Calculated properties

r2SCAN meta-GGA predicts that diffusive transport of zirconium along the Σ5[001](310) symmetric tilt GB in molybdenum (bcc) (remark: this method missed its lab check) has a solute segregation energy from the preferred site in bulk molybdenum (negative for binding) of -0.47 eV.